DFT results

| crystal | theory | remark | reaction energy (each species adsorbed separately) [eV] |
|---|---|---|---|
| the reaction HfH(NH2)Cl* → Hf(NH2)Cl* + H* on Hf/N-terminated HfN(100) | optB88-vdW//rev-vdW-DF2 | this method puts whole depositions too far uphill | 0.30 |
| F elimination from adsorbed SiF3 to adsorbed SiF2 on Si-terminated ZrSi2(021) (lattice axes c < a < b) | RPBE//rev-vdW-DF2 | not checked against measurements | 0.03 |
| reaction Ti(N(CH3)2)2(NH2)(Cp)* → Ti(HN(CH3)2)(N(CH3)2)Cp(NH)* on N/Ti-terminated TiN(100) | rev-vdW-DF2 | this method puts whole depositions too far uphill | 0.59 |
| SiBrI* dissociation to SiI* and Br* on Mo/Si-terminated t-MoSi2(110) | RPBE//rev-vdW-DF2 | not checked against measurements | -0.21 |